DFT results

Compound  Symmetry  System  Functional  Result
IrPd4Sb5  C2/c  -  r²SCAN  mean atomic volume 20.4 Å³/atom
Li₄CdIn₄Se₅S₄  P1̄, no. 2  -  r2SCAN+rVV10  mean atomic volume 24.5 Å³/atom
orthorhombic SrHfO₃  Pnma, no. 62  -  r2SCAN, of the electrons alone, at long wavelengths  Δn 0.009; refractive index n 2.020
Hf₂TaN₃  P3̄m1, no. 164  -  r²SCAN  ρ 14.28 g/cm^3; ΔE vs. competing phases 147 meV atom⁻¹; cohesive energy per atom 7.43 eV per atom; DOS at the Fermi level 0.31 per eV per atom
PrCrN₃  C2/c, no. 15  -  MS2  mean atomic volume 15.3 Å³/atom
LaNi2Ir3  P6/mmm  (21-30) surface, no spin  r²SCAN  vacuum work function 3.82 eV
Ag₂Zn₁₁Al₃  P6̄m2, no. 187  -  r2SCAN+rVV10  mean atomic volume 14.7 Å³/atom
Y₄O₄TeF₂  R3̄m, no. 166  -  r²SCAN  formation energy -3.73 eV per atom
CsSc3Ta2W2O16  P2/c  -  r²SCAN  ρ 6.70 g/cm^3; ΔE vs. competing phases 22 meV atom⁻¹; cohesive energy per atom 6.83 eV per atom
Ce₈BiTh₃O₂₄  P3̄m1, no. 164  -  r²SCAN  formation energy -3.58 eV per atom
NiCoTe2  P-3m1  -  r²SCAN  formation energy -0.07 eV per atom
Ag₉Au₁₇Bi  Imm2, no. 44  -  r²SCAN  incompressibility 128 GPa